Simulation summary

| compound | system | method | remark | result | measured |
|---|---|---|---|---|---|
| zinc blende GaN doped with 41.7% Gd on the cation sites | stress-free, one quasi-random Ga28Gd20N48 cell | DFT-r2SCAN | not checked against measurements | a-axis lattice constant 4.836 angstrom | - |
| nonstoichiometric perovskite BaTiO3 missing 1 Ba and 1 O per 8-formula-unit supercell | lowest arrangement found, stress-free, space group Cm, pseudocubic axes a ≤ b ≤ c | r²SCAN+rVV10 | not checked against measurements | a-axis lattice constant 3.949 angstrom; lattice constant b 3.949 angstrom; lattice constant c 4.093 angstrom; V per formula unit 63.83 Å^3; mean metal–anion–metal bridging angle between octahedra 170.2 °; largest departure of a unit-cell angle from 90° 0.2 ° | - |
| polar orthorhombic (Pca21) ZrO2 with In on 6.25% of the cation sites and compensating vacancies on 1.56% of the O sites | stress-free, one quasi-random Zr30In2O63 cell | r²SCAN+rVV10 | not checked against measurements | a-axis lattice constant 5.269 angstrom; b 5.069 angstrom; c 5.100 angstrom | - |
| zinc blende GaN doped with 8.33% Er on the cation sites | stress-free, one quasi-random Ga44Er4N48 cell | DFT (LDA) | not checked against measurements | a-axis lattice constant 4.512 angstrom | - |
| polar orthorhombic (Pca21) Hf0.5Zr0.5O2 with La on 6.25% of the cation sites and F on 3.12% of the anion sites | stress-free, one quasi-random Hf15Zr15La2O62F2 cell | DFT-r2SCAN | not checked against measurements | a-axis lattice constant 5.308 angstrom; b 5.094 angstrom; c 5.126 angstrom | - |
| D1a Ni4W | - | DFT-r2SCAN | - | cell parameter a 5.682 angstrom; lattice constant c 3.517 angstrom | a = 5.74, c = 3.56 Å (D1a) |
| layered hexagonal (held flat) GaN with Sr on 8.33% of the cation sites and Sn on 8.33% of the cation sites | stress-free, one quasi-random Ga40Sr4Sn4N48 cell | r²SCAN+rVV10 | not checked against measurements | a-axis lattice constant 3.416 angstrom; c 4.751 angstrom | - |
| layered hexagonal (held flat) AlN with Sr on 4.17% of the cation sites and Sn on 4.17% of the cation sites | stress-free, one quasi-random Al44Sr2Sn2N48 cell | DFT-r2SCAN | not checked against measurements | a-axis lattice constant 3.345 angstrom; c 4.262 angstrom | - |